First-principles data

1. cubic KMgH3 (110)/cubic TbNiSb (110) heterojunction: r2SCAN+rVV10 with HSE06 band edges (remark: 4f levels left out) hole barrier from KMgH3 into TbNiSb -2.72 eV, electron barrier from TbNiSb into KMgH3 0.448 eV
2. monoclinic Nb2O5 (100)/cubic ZrO2 (110) heterojunction: r2SCAN+rVV10 with HSE06 band edges hole barrier from Nb2O5 into ZrO2 0.0397 eV, electron barrier from ZrO2 into Nb2O5 -0.849 eV
3. junction between InAs0.1875P0.8125 and In0.25Ga0.75As grown on InP(001): HSE06 + SOC electron barrier from InAs0.1875P0.8125 into In0.25Ga0.75As -0.160 eV, hole barrier from InAs0.1875P0.8125 into In0.25Ga0.75As -0.398 eV, theoretical band gap Eg of InAs0.1875P0.8125 1.17 eV, theoretical band gap Eg of In0.25Ga0.75As 0.609 eV
4. P63mc ZnO(11-20) on Fd-3m La2Sn2O7(100): r2SCAN+rVV10 with HSE06 band edges hole barrier from ZnO into La2Sn2O7 0.167 eV, electron barrier from La2Sn2O7 into ZnO -1.75 eV
5. rhombohedral RbDyS2 (10-14)/hexagonal WSe2 (0001) heterojunction: r2SCAN+rVV10 with HSE06 band edges (remark: 4f levels left out) hole barrier from RbDyS2 into WSe2 -0.145 eV, electron barrier from WSe2 into RbDyS2 1.58 eV
6. C49 TiSi2 (Cmcm): DFT (r2SCAN) ΔEf -0.55 eV/atom [observed: TiSi2 (orthorhombic, Fddd): formation enthalpy -42.9 kcal/mol]
7. monoclinic Ni5Ge3 (100) covered by cubic NbN (100): r2SCAN+rVV10 separation work 2.54 J/m2, closest atomic contact across the interface 1.92 Å, contact potential difference (CPD) -1.63 eV
8. rhombohedral AgScO2 (0001) covered by rhombohedral ZnSnF6 (01-12): r2SCAN+rVV10 separation work 0.426 J/m2, closest atomic contact across the interface 2.26 Å, interface dipole 1.73 eV